With r²SCAN, we obtain for Rh3Pd2B2 [C2/m] a d ln M/d ln V of 10.2 and a bulk modulus (K) of 213 GPa.
Calculations on Ta3Nb3Pd2 [C2/m, #12] with r²SCAN yield an electric field gradient V_zz at Pd of -4.02 ×10²¹ V/m², an EFG asymmetry parameter η at the Pd site of 0.28, a Pd quadrupolar coupling constant C_Q (absolute value) of 64.1 MHz and a highest-frequency Pd NQR line of 19.0 MHz.
Calculations on Sc2RhPt9 [P4/mmm, #123] with r²SCAN yield a Pt–Pt nearest-neighbor distance of 2.78 Å, a minimum Rh–Pt interatomic distance of 2.78 Å and a minimum Sc–Pt interatomic distance of 2.80 Å.
With r2SCAN+U, we obtain for MnNbO4 [Pm, #6] a stiffness matrix element C11 of 158 GPa, a stiffness matrix element C12 of 81.5 GPa, a stiffness matrix element C13 of 46.5 GPa, a stiffness matrix element C22 of 328 GPa, a stiffness matrix element C23 of 81.2 GPa and a stiffness matrix element C33 of 201 GPa.
With r²SCAN, we obtain for YNiGaAl3 [Cmcm, #63] a wavelength of the reflectance dip of 600 nm and a reflectance at the dip of 55 %.
With r2SCAN+rVV10, we obtain for RbBaPSe4 [P21/m] an electron density-of-states effective mass of 0.89 m_0, a conduction band effective density of states N_c at room temperature of 2.1e+19 per cm³, a spacing of the two lowest CBs of 0.45 eV, a hole effective mass m_h* of 0.90 m_0, a valence band DOS mass of 2.0 m_0 and a valence-band effective DOS at room temperature of 7e+19 per cm³.
With r²SCAN, we obtain for La5NiSn2 [Pbam, #55] an electronic density of states at the Fermi level N(E_F) of 0.67 per eV per atom.
Calculations on K2Li2CeS4 [C2/m, #12] with r²SCAN yield an average net Bader charge per K atom of 0.83 e, an average net Bader charge per Li atom of 0.87 e, an average net Bader charge per Ce atom of 1.96 e and an average net Bader charge per S atom of -1.34 e.
Calculations on HgV2(P2O7)2 [P-1, #2] with HSE06 yield a calculated energy band gap of 2.52 eV.
Calculations on IrBrF2 [C2/m] with r2SCAN+rVV10 yield an electric field gradient V_zz at Br of -54.4 ×10²¹ V/m², an EFG asymmetry parameter η at the Br site of 0.33, a Br quadrupolar coupling constant C_Q (absolute value) of 406 MHz, a highest-frequency Br NQR line of 207 MHz, an electric field gradient V_zz at F of -15.2 ×10²¹ V/m² and an EFG asymmetry parameter η at the F site of 0.72.
With HSE06, we obtain for Lu2Au2Sn [P42/mnm] a calculated energy band gap of 0.00 eV.
With r²SCAN, we obtain for Sr2MgIr4Sn3 [P-4m2, #115] an ε_2 at 0.5 eV excluding the intraband (Drude) term of 59, an ε_2 at 0.75 eV excluding the intraband (Drude) term of 41, an ε_2 at 1 eV excluding the intraband (Drude) term of 29, an ε_2 at 1.25 eV excluding the intraband (Drude) term of 26, an ε_2 at 1.5 eV excluding the intraband (Drude) term of 21 and an ε_2 at 2 eV excluding the intraband (Drude) term of 18.